{"formula": "Rh2PdZn3", "sg": "P4/mmm, #123", "xc": "PET-MAD-S 1.6 (machine-learned potential)", "lowest q = 0 optical phonon frequency ν_opt (minus sign if imaginary) [cm-1]": 98.44}
{"formula": "Sr2LaAg6", "sg": "P6/mmm, #191", "xc": "DFT (PBEsol)", "lowest q = 0 optical phonon frequency ν_opt (minus sign if imaginary) [cm-1]": 54.06}
{"formula": "BaIrRhB2", "sg": "I-4m2, #119", "xc": "DFT (PBEsol)", "lowest q = 0 optical phonon frequency ν_opt (minus sign if imaginary) [cm-1]": 78.06}
{"formula": "Ti2MoCu", "sg": "P4/mmm, #123", "xc": "EAM (force field)", "remark": "doubtful: it relaxed to a cell whose proportions differ from the given one's by over 8%", "lowest q = 0 optical phonon frequency ν_opt (minus sign if imaginary) [cm-1]": 146.6}
{"formula": "Al3PAsSb", "sg": "C2221, #20", "xc": "DFT (PBEsol)", "lowest q = 0 optical phonon frequency ν_opt (minus sign if imaginary) [cm-1]": 71.23}
{"formula": "Rb2SiH5F", "sg": "I4mm", "xc": "PET-MAD-S 1.6+D3(BJ) (machine-learned potential)", "lowest q = 0 optical phonon frequency ν_opt (minus sign if imaginary) [cm-1]": 85.75}
{"formula": "MgAgCuIn", "sg": "F-43m, #216", "xc": "PET-OMat-S (machine-learned potential)", "lowest q = 0 optical phonon frequency ν_opt (minus sign if imaginary) [cm-1]": 83.77}
{"formula": "HgIn4P4S", "sg": "R3m", "xc": "PET-MAD-S 1.6 (machine-learned potential)", "lowest q = 0 optical phonon frequency ν_opt (minus sign if imaginary) [cm-1]": 20.78}
{"formula": "Ti4GaSn", "sg": "P-6m2, #187", "xc": "DFT (PBEsol)", "lowest q = 0 optical phonon frequency ν_opt (minus sign if imaginary) [cm-1]": 76.49}
{"formula": "RhSeI", "sg": "P21/m", "xc": "rev-vdW-DF2", "lowest q = 0 optical phonon frequency ν_opt (minus sign if imaginary) [cm-1]": 86.04}
{"formula": "HfSn3S5Se3", "sg": "Pm, #6", "xc": "PET-MAD-S 1.6+D3(BJ) (machine-learned potential)", "lowest q = 0 optical phonon frequency ν_opt (minus sign if imaginary) [cm-1]": 40.92}
{"formula": "ordered Mg0.4Zn0.6Se0.4Te0.6", "sg": "R3m, #160", "xc": "MACE-MPA-0+D3(BJ) (machine-learned potential)", "lowest q = 0 optical phonon frequency ν_opt (minus sign if imaginary) [cm-1]": 27.50}